Calculated properties

According to r²SCAN, hafnium beryllium silicide (Hf3Be5Si) in P-6m2, no. 187 has a volume of 13.3 Å³/atom.

According to r²SCAN+rVV10, AsO2 in Pna2_1, no. 33 has a density of 5.67 g/cm³, an energy above competing phases of 69 meV/atom and a cohesive energy of 4.13 eV/atom.

According to r²SCAN+rVV10, the (0001) surface of MgHf2N3F in R-3m has a semilocal ionisation energy of 4.48 eV and a semilocal electron affinity of 2.87 eV.

According to PBEsol, HfNb3Ge4Sb3Te in P4mm, no. 99 has a bulk modulus of 125 GPa.